Computed values

r2SCAN+rVV10 run on one Cs atom on a free-standing octahedral (1T) ZrS2 monolayer missing one S atom from the upper face and a nearest S atom from the lower face, in its adsorbed configuration finished: Bader charge of Cs = 0.88 e, μ_Cs (Hirshfeld) = 0.04 μ_B, total magnetisation = 1 μ_B, shortest Cs-S distance = 3.65 Å, shortest Cs-Zr distance = 4.18 Å